Calculations on In on the Zn site neighboring N on the O site in wurtzite ZnO [P6_3mc] (charge state 0) with DFT-r2SCAN (remark: such values missed their lab check, which had only other elements) yield an initial-state Zn 2p core-level binding-energy shift relative to the perfect crystal, averaged over 3 atoms 2.4 Å from the defect center of -0.16 eV and an initial-state Zn 2p BE shift vs. pristine bulk (one atom, 4.1 Å from defect center) of -0.09 eV.

Calculations on W on In's site next to Zn on Ga's site in InGaZnO4 [P2/m] (Ga and Zn ordered in rows, charge +2, on the In site with 6 O at 2.15 to 2.21 Å) with DFT-r2SCAN (remark: such values missed their lab check, which had only other elements) yield an initial-state Zn 2p BE shift vs. pristine bulk (one atom, 4.7 Å from defect center) of 0.14 eV.